Simulation summary

ωB97X-D3(BJ) gives gaseous WCl5(NHMe2) (name: pentachloro(dimethylamine)tungsten) a largest Cl-W-N angle of 174 degrees.
ωB97X-D3(BJ) predicts that gaseous WCl3(NH2)⁻ (quartet, anion of: amidotrichlorotungsten) has a largest Cl-W-N angle of 141 degrees.